| Formula | System | Functional | Remark | Result |
|---|---|---|---|---|
| H3O⁺-mediated Si–O bond hydrolysis in Si(OH)2F–OSi(OH)3 (SiO2 cluster model) in aqueous solution | 3 additional explicit water molecules, 1 M etchant, associative mechanism | ωB97M-V/SMD//B3LYP-D4 | this method missed its lab check; probably too high, as the hydronium must stay beside the bond | E_el(INT3, adduct) − E_el(separated reactants) -8.5 kJ/mol; electronic energy of the fourth transition state (Si–O bond breaking) with respect to the isolated reactants -7.2 kJ/mol; electronic energy of the product complex relative to the isolated reactants -34.5 kJ/mol |
| H3O⁺-assisted cleavage of the Si–O bond by HF in water for the SiF3-OSi(OSiH3)3 cluster model of SiO2 | 3 more waters included explicitly, 1 mol dm⁻³ etchant with its components already associated, proceeds associatively | ωB97M-V/SMD//B3LYP-D4 | this method missed its lab check | E_el(INT3, adduct) − E_el(separated reactants) -76.3 kJ/mol; electronic energy of the fourth transition state (Si–O bond breaking) with respect to the isolated reactants -42.7 kJ/mol; electronic energy of the product complex relative to the isolated reactants -51.2 kJ/mol |
| Si–O bond-breaking reaction in aqueous OH⁻ etching of strained SiO2, modeled at Si(OH)2-O in the ring cluster Si(OH)2O(SiH2O) | 3 additional explicit water molecules, 1 M etchant, associative mechanism | ωB97M-V/SMD//B3LYP-D4 | this method missed its lab check | E_el(INT3, adduct) − E_el(separated reactants) -137.5 kJ/mol; electronic energy of the fourth transition state (Si–O bond breaking) with respect to the isolated reactants -132.2 kJ/mol; electronic energy of the product complex relative to the isolated reactants -192.1 kJ/mol |
| H3O⁺-assisted cleavage of the Si–N bond by HF in water for the Si(NH2)3-NHBH2 cluster model of SiBN | 3 more waters included explicitly, 1 mol dm⁻³ etchant with its components already associated, proceeds associatively | ωB97M-V/SMD//B3LYP-D4 | this method missed its lab check | E_el(INT3, adduct) − E_el(separated reactants) -182.1 kJ/mol; electronic energy of the fourth transition state relative to the separated reactants (Si-F forms) -168.4 kJ/mol; ΔE_elec of adduct IM4 relative to the isolated reactants -258.4 kJ/mol; electronic energy of the fifth transition state relative to the separated reactants (Si-N breaks and 2 H transfers) -133.6 kJ/mol; electronic energy of the product complex relative to the isolated reactants -251.6 kJ/mol |
| aqueous cleavage of the Si-O bond of Si(OH)3-OSiH3 (a cluster model of SiO2) by water (helped by acetic acid) | 3 additional explicit water molecules, 1 M etchant, associative mechanism | ωB97M-V/SMD//B3LYP-D4 | this method missed its lab check | E_el(INT3, adduct) − E_el(separated reactants) 0.5 kJ/mol; electronic energy of the fourth transition state (Si–O bond breaking) with respect to the isolated reactants 9.1 kJ/mol; electronic energy of the product complex relative to the isolated reactants -38.4 kJ/mol |
| aqueous cleavage of the Hf-N bond of Hf(NH2)3-NHHf(NH2)3 (a cluster model of a nitrogen-rich nitride of Hf) by H3PO4 | 3 additional explicit water molecules, 1 M etchant, pathway in which the metal first binds the incoming group | ωB97M-V/SMD//B3LYP-D4 | this method missed its lab check; includes the metal's uptake of water; the metal may hold too few waters; forms with a further bridge, which can be much lower, were left out | electronic energy of the third intermediate relative to the separated reactants (with the bond whole and a new group other than water on the metal) -749.3 kJ/mol; ΔE_el(TS4, H transfer) vs. separated reactants -705.8 kJ/mol; electronic energy of the fourth intermediate relative to the separated reactants (with the bond whole and a new group other than water on the metal) -722.1 kJ/mol; ΔE_elec(separated reactants → TS5, Hf–N bond breaking) -662.1 kJ/mol; electronic energy of the product complex relative to the isolated reactants -696.3 kJ/mol |
| Si–O bond-breaking step in the wet etching of SiO2 (modeled by the Si(OSiH3)3-OH cluster) by aqueous HF with H3PO4 | 3 more waters included explicitly, 1 mol dm⁻³ etchant with its components already associated, proceeds associatively | ωB97M-V/SMD//B3LYP-D4 | this method missed its lab check | E_el(INT3, adduct) − E_el(separated reactants) -37.9 kJ/mol; electronic energy of the fourth transition state (Si–O bond breaking) with respect to the isolated reactants -34.5 kJ/mol; electronic energy of the product complex relative to the isolated reactants -49.4 kJ/mol |
| splitting of the Si–O linkage of Si(OSiH3)2(NH2)-OSiH3 (a molecular model of silicon oxynitride) by a molecule of H3PO4 in aqueous media | 3 additional explicit water molecules, 1 M etchant, associative mechanism | ωB97M-V/SMD//B3LYP-D4 | this method missed its lab check | E_el(INT3, adduct) − E_el(separated reactants) -68.2 kJ/mol; ΔE_elec of adduct IM4 relative to the isolated reactants -72.3 kJ/mol; electronic energy of the fourth transition state (Si–O bond breaking) with respect to the isolated reactants -47.8 kJ/mol; electronic energy of the product complex relative to the isolated reactants -86.1 kJ/mol |
| Si(NH2)3-NHSi(OH)3 + H3O⁺ acid hydrolysis reaction in water (Si–N cleavage, silicon nitride cluster model) | 3 additional explicit water molecules, 1 M etchant, associative mechanism | ωB97M-V/SMD//B3LYP-D4 | this method missed its lab check | E_el(INT3, adduct) − E_el(separated reactants) -174.1 kJ/mol; electronic energy of the fourth transition state relative to the separated reactants (3 H transfers) -96.7 kJ/mol; ΔE_elec of adduct IM4 relative to the isolated reactants -146.6 kJ/mol; electronic energy of the fifth transition state relative to the separated reactants (H transfer) -121.6 kJ/mol; electronic energy change from the separated reactants to the fifth intermediate (an adduct) -138.9 kJ/mol; electronic energy of the sixth transition state relative to the separated reactants (Si-N breaks) -116.2 kJ/mol |
| the aqueous cleavage of the Si-O bond of SiF3-OPO(OH)2 (a cluster model of phosphosilicate glass) by HF2⁻ | 3 further explicit waters, etchant at 1 mol/L, associative path | ωB97M-V/SMD//B3LYP-D4 | this method missed its lab check | E_el(INT3, adduct) − E_el(separated reactants) -163.1 kJ/mol; electronic energy of the fourth transition state relative to the separated reactants (Si-O breaks and H transfer) -123.8 kJ/mol; ΔE_elec of adduct IM4 relative to the isolated reactants -147.4 kJ/mol; electronic energy of the fifth transition state relative to the separated reactants (Si-F forms and H transfer) -132.0 kJ/mol; electronic energy change from the separated reactants to the fifth intermediate (an adduct) -194.8 kJ/mol; electronic energy of the sixth transition state relative to the separated reactants (Si-O breaks) -153.8 kJ/mol |
| the aqueous cleavage of the Si-N bond of Si(OH)F2-NHSiH3 (a cluster model of silicon nitride) by F⁻ | 3 further explicit waters, etchant at 1 mol/L, associative path | ωB97M-V/SMD//B3LYP-D4 | this method missed its lab check | E_el(INT3, adduct) − E_el(separated reactants) -103.4 kJ/mol; electronic energy of the fourth transition state (Si–N bond breaking) with respect to the isolated reactants -83.8 kJ/mol; electronic energy of the product complex relative to the isolated reactants -113.8 kJ/mol |
| water attack facilitated by H2SO4(aq) on the SiN_x model cluster Si(NH2)2(OH)-NHSiH3 with rupture of the Si–N bond | 3 more waters included explicitly, 1 mol dm⁻³ etchant with its components already associated, proceeds associatively | ωB97M-V/SMD//B3LYP-D4 | this method missed its lab check | E_el(INT3, adduct) − E_el(separated reactants) -154.4 kJ/mol; ΔE_el(TS4, H transfer) vs. separated reactants -133.0 kJ/mol; ΔE_elec of adduct IM4 relative to the isolated reactants -141.6 kJ/mol; ΔE_elec(separated reactants → TS5, Si–N bond breaking) -107.3 kJ/mol; electronic energy of the product complex relative to the isolated reactants -220.6 kJ/mol |